{"formula": "beta-silver gallium oxide", "case": "(100) slab, film 13.6 angstroms in thickness", "xc": "DFT-LDA", "ionization potential [eV]": 5.87}
{"formula": "TiSrN2", "case": "slab cut parallel to the (100) plane, thickness ~10 Å, Zr replacing the outermost Ti atoms", "xc": "GGA-PBEsol", "ionization potential [eV]": 2.92}
{"formula": "AuCaSb", "sg": "P6_3mc", "case": "(10-10) slab, film 12.1 angstroms in thickness", "xc": "GGA-PBEsol", "ionization potential [eV]": 3.99}
{"formula": "CoAgF4", "sg": "Cmmm", "case": "(010) slab, film 14.5 angstroms in thickness", "xc": "HSE", "remark": "not the ground state", "ionization potential [eV]": 8.57}
{"formula": "Cd4MgSe2Te3", "sg": "R3m", "case": "(11-20) slab, film 8.9 angstroms in thickness", "xc": "SCAN", "ionization potential [eV]": 5.76}
{"formula": "VMgO3", "sg": "Cmcm", "case": "(110) slab, film 4.7 angstroms in thickness", "xc": "HSE", "ionization potential [eV]": 6.01}
{"formula": "BiKSTe", "sg": "R3m", "case": "(11-20) slab, film 6.4 angstroms in thickness", "xc": "HSE12", "ionization potential [eV]": 4.92}
{"formula": "Tl2Pb2Se3", "sg": "C2/m", "case": "(110) surface, 12.4 Å film", "xc": "r²SCAN", "ionization potential [eV]": 4.69}
{"formula": "BiSnSbTe4", "sg": "P2/m", "case": "isolated sheet, N = 2 layers", "xc": "rev-vdW-DF2", "ionization potential [eV]": 5.01}
{"formula": "LuH2Br", "sg": "R-3m", "case": "sheet, 2 layers", "xc": "r²SCAN+D3(BJ)", "ionization potential [eV]": 4.91}
{"formula": "AcAt3", "sg": "P63/m", "case": "(0001) surface, 7.4 Å film", "xc": "r²SCAN", "ionization potential [eV]": 5.83}
{"formula": "vacancy-ordered double perovskite cesium tellurium bromide", "case": "(111) slab, film 12.6 angstroms in thickness", "xc": "DFT-LDA", "ionization potential [eV]": 6.32}
{"formula": "SnAgBaNaSe4", "sg": "I-4", "case": "(100) slab, film 14.8 angstroms in thickness", "xc": "r²SCAN+SOC", "ionization potential [eV]": 5.62}
{"formula": "AlGeO3", "sg": "P-31m", "case": "(11-20) surface, 9.7 Å film", "xc": "r²SCAN", "ionization potential [eV]": 7.77}
{"formula": "BiKSeTe", "sg": "R3m", "case": "(11-20) slab, film 4.4 angstroms in thickness", "xc": "GGA-PBEsol", "ionization potential [eV]": 4.51}
{"formula": "Li2RaGeSe4", "sg": "I-42m", "case": "(100) surface, 3.5 Å film", "xc": "r²SCAN", "ionization potential [eV]": 5.70}
{"formula": "Bi5SbS3Te6", "case": "sheet", "xc": "WC", "remark": "doubtful", "ionization potential [eV]": 5.13}
{"formula": "LiSnBr3", "sg": "Cmc21", "case": "sheet, 2 layers", "xc": "vdW-DF2", "ionization potential [eV]": 7.08}
{"formula": "AlGa2ScO6", "sg": "C2/c", "case": "(001) slab, film 10.3 angstroms in thickness", "xc": "BEEF-vdW", "ionization potential [eV]": 6.79}
{"formula": "MgRb2HF3", "case": "slab cut parallel to the (100) plane, film thickness ca. 10 Å, Miller indices {100} in the underlying tetragonal lattice, K substitution at the outermost Rb positions", "xc": "GGA-PBEsol", "ionization potential [eV]": 4.86}
{"formula": "scandium oxyiodide", "case": "S atom occupying an O lattice site (site 2 of 2) in a sheet, sublattice concentration 1/8", "xc": "SCAN+rVV10", "remark": "doubtful", "ionization potential [eV]": 6.17}
{"formula": "RuCaBa2O6", "sg": "Fm-3m", "case": "(110) slab, film 5.9 angstroms in thickness", "xc": "r²SCAN", "remark": "not the ground state", "ionization potential [eV]": 4.12}
{"formula": "Cs2AgCuO4", "sg": "Amm2", "case": "(010) surface, 10.4 Å film", "xc": "HSE", "ionization potential [eV]": 4.67}
{"formula": "thortveitite-type scandium pyrogermanate", "case": "(110) slab, film 10.3 angstroms in thickness", "xc": "TM", "ionization potential [eV]": 7.32}
{"formula": "TiGeO4", "sg": "I-4m2", "case": "(100) slab, film 5.6 angstroms in thickness", "xc": "GGA-PBEsol", "ionization potential [eV]": 6.78}
{"formula": "InSc2Y3N6", "sg": "Cmmm", "case": "(010) slab, film 21.3 angstroms in thickness", "xc": "DFT-LDA", "ionization potential [eV]": 3.47}
{"formula": "ordered Mg0.5Zn0.5S", "sg": "Pnma", "case": "(001) slab, film 13.7 angstroms in thickness", "xc": "HSE", "ionization potential [eV]": 6.37}
{"formula": "SrLi2Na2P2", "sg": "R-3m", "case": "(11-20) slab, film 8.8 angstroms in thickness", "xc": "SCAN+rVV10", "ionization potential [eV]": 3.67}
{"formula": "Mg2MnCl6", "sg": "C2/m", "case": "sheet, 2 layers", "xc": "rVV10", "ionization potential [eV]": 6.49}
{"formula": "clinopyroxene cobalt metagermanate", "case": "(001) slab, film 4.9 angstroms in thickness", "xc": "GGA-PBEsol", "ionization potential [eV]": 5.38}
{"formula": "antimony thiophosphate", "sg": "C222_1", "case": "(110) slab, film 5.4 angstroms in thickness", "xc": "TASK", "ionization potential [eV]": 6.27}
{"formula": "cubic calcium hexafluorozirconate", "sg": "Fm-3m", "case": "(001) slab, film 8.5 angstroms in thickness", "xc": "HSE", "ionization potential [eV]": 11.31}